DFT results

r2SCAN+D4+SOC gives cubic ZnCuLaMg (F-43m) a N(E) within ~0.2 eV of E_F of 0.466 states/eV per atom and an average Fermi velocity of 4.453 10⁵ m/s. r2SCAN+SOC gives hexagonal Cu3Pt(0001) (P6_3/mmc) (4.2-Å-thick slab) a WF of 5.1 eV. hybrid DFT (HSE06) gives the V_Ga^0 defect (site 3 of 4) in triclinic AlGa2PSb2 (P1) (supercell size: 36 atoms) a computed maximum bandgap in the neighbourhood of the Fermi energy of 0.387 eV and a computed occupied-unoccupied gap of 0.000 eV. DFT (r2SCAN) predicts that hexagonal Hf4C2AsS(11-20) (P-6m2) (6.7-Å-thick slab) has a mean distance to the closest neighbouring atom of 2.301 Å, a geometric slab thickness excluding atomic radii of 5.831 Å and a shortest interatomic contact of 2.174 Å. DFT (LDA) predicts that a neutral Te vacancy in Mo2SSe2Te (P3m1) (24-atom cell, from the pure elements) (remark: doubtful: it includes the strain energy of another functional's geometry) has a defect formation enthalpy ΔH_f of 2.2 eV. DD-RSH-CAM gives the v_F^0 defect (next to 1 V) in monoclinic Ge2VF8 (C2/m) (supercell size: 33 atoms) a computed occupied-unoccupied gap of 3.075 eV, a total magnetization of the cell of 4 μ_B and a highest spin moment of any atom of 1.619 μ_B. r2SCAN+rVV10+SOC predicts that TaTi5In2 (I4/mmm) has a formation energy per atom of -0.2 eV per atom. DFT (LDA) gives tetragonal Cs2GeCl5Br(100) (I4mm) (11.0-Å-thick slab) (remark: doubtful: it includes the strain energy of another functional's geometry) a surface energy σ of 0.2 J m⁻². hybrid DFT (HSE06) gives cubic FeLiCs2Cl6(110) (Fm-3m) (7.1-Å-thick slab) (remark: not the ground state) a surface energy σ of 0.1 J m⁻². PBEsol+DMFT predicts that tetragonal IrFeYSi2(100) (I-4m2) (8.0-Å-thick slab) has a largest long-lived d-shell local moment in the paramagnetic state of 2.087 μ_B and a largest unscreened (instantaneous) d-shell local moment of 2.418 μ_B. HISS gives the (110) surface of Ag9Cu (P4/m) (13.5 Å film) a WF of 3.9 eV. hybrid DFT (HSE06) gives the (110) surface of Ru4FeAl5 (P4/mmm) (4.2 Å film) (remark: doubtful: it includes the strain energy of another functional's geometry) a surface energy σ of 2.4 J m⁻².